| crystal | space group | theory | remark | result | experimental value |
|---|---|---|---|---|---|
| InTa6Si6N15 | P-62m | r2SCAN meta-GGA | the magnetic order is undecided | largest atomic moment 0.05 μB; magnetisation 0.04 T; size of the spin polarisation at Fermi level 66 % | - |
| trigonal Sc₄In₂N₃ | P-3m1 | r2SCAN meta-GGA | - | density 5.46 g/cm³; energy above competing phases 60 meV/atom; cohesive energy 5.46 eV/atom; states at Fermi level 0.39 per eV per atom | - |
| hcp Ho | - | r2SCAN meta-GGA | 4f moments left out; the magnetic order is undecided | net moment 0.59 μB per atom | saturation moment per atom = 10.34 μB (magnetization) |
| Co3IrPd2 | Amm2 | r2SCAN meta-GGA | - | bulk modulus 214 GPa | - |
| monoclinic Rh₂BiSb | P2₁/m | r2SCAN+rVV10 | - | net moment 0.00 μB per atom | - |
| orthorhombic Al₄CO₄(100) surface | Cmc2₁ | r2SCAN+rVV10 | - | semilocal ionisation energy 6.74 eV; semilocal electron affinity 2.48 eV | - |
| tetragonal CsHf₁₀RhZn₃Bi₄ | P4mm | r2SCAN meta-GGA | - | bulk modulus 57 GPa | - |
| triclinic AgHgCdTe₃ | P-1 | r2SCAN+rVV10 | - | net moment 0.00 μB per atom | - |